K4V2O5Se2 in C2/m; DFT (r2SCAN); occupation n_3p per K atom 6.0; DOS-weighted average of E − E$_{VBM}$ over occupied K 3p states -13.14 eV; occupation n_3d per V atom 3.1; DOS-weighted average of E − E$_{VBM}$ over occupied V 3d states -3.97 eV; occupation n_2p per O atom 4.8; DOS-weighted average of E − E$_{VBM}$ over occupied O 2p states -3.51 eV
Ge$_{3}$TeSe$_{2}$ in P2$_{1}$/m, no. 11; r²SCAN+rVV10; energy above the hull (EAH) 76 meV atom⁻¹; E$_{coh}$ 3.46 eV/atom; mass per unit volume 5.62 g/cc; formation energy with SOC -0.104 eV/atom
CaMg9Ga3 in C2/m; DFT (r2SCAN); C11 69.5 GPa; C12 30.5 GPa; C13 32.3 GPa; C22 74.2 GPa; C23 23.2 GPa; C33 79.8 GPa
MgTaRu2 in P4/mmm; DFT (r2SCAN); mean imaginary dielectric constant ε₂ due to interband transitions at wavelengths of 800 to 2500 nm 16
AgLiSb$_{2}$Se$_{4}$ in P2/m, no. 10; r²SCAN+SOC; valence-band spin-splitting energy 0.00 meV; valence-band linear Rashba/Dresselhaus spin-splitting coefficient 0.00 eV Å; conduction band spin-splitting energy 0.00 meV; linear spin-splitting coefficient of the conduction band 0.00 eV Å
NbVRu in P4/nmm; DFT (r2SCAN); imaginary part of the dielectric constant due to interband transitions at 0.5 eV 95; imaginary part of the dielectric constant due to interband transitions at 0.75 eV 58; imaginary part of the dielectric constant due to interband transitions at 1 eV 49; imaginary part of the dielectric constant due to interband transitions at 1.25 eV 39; imaginary part of the dielectric constant due to interband transitions at 1.5 eV 32; imaginary part of the dielectric constant due to interband transitions at 2 eV 31
ordered In$_{1.5}$Al$_{0.5}$O$_{3}$ in R$\bar{3}$, no. 148; r²SCAN shifted to the HSE06 gap; direct absorption onset at α = 1 μm⁻¹ 3.87 eV; calculated offset of the absorption onset above the band gap 0.53 eV; direct absorption onset at α = 10 μm⁻¹ 4.48 eV; direct absorption coefficient at 589 nm 0.00 per μm; ideal solar conversion efficiency of a 0.5 micron thick PV cell without phonon-assisted absorption 0.3 %
Pt$_{3}$CaGe in P4mm, no. 99; DFT (r2SCAN); bare conduction-electron plasma energy E$_{p}$ 4.58 eV; minimum unscreened ħω_p over polarizations 4.23 eV; energy of the lowest-lying plasmon 9.09 eV; negative of the ratio of the real to the imaginary part of the permittivity at 633 nm 0.39; total solar absorptance of an opaque surface 39 %; daylight transmittance of a 10 nm film 21 %
Ni3Ga4 in Ia-3d; DFT (r2SCAN); bulk modulus 155 GPa
ULiAsN in P4/nmm, no. 129; DFT (r2SCAN); magnitude of the spin contribution to the uranium magnetic moment in the presence of SOC 0.90 μ_B; net spin moment μ$_{S}$ from a spin-orbit calculation 0.87 μB per formula unit
Ba2CaPbSe4 in P2/m; r²SCAN+rVV10; energy spacing of the two uppermost valence bands 0.48 eV
ZnLi$_{2}$K$_{3}$F$_{8}$ in C2/m, no. 12; DFT (r2SCAN); energy above the hull (EAH) 43 meV atom⁻¹; E$_{coh}$ 3.76 eV/atom; mass per unit volume 2.89 g/cc